DFT results

RbAgZrTe3 in P21/m was studied in hybrid DFT (HSE06), where its computed Eg equals 0.64 eV.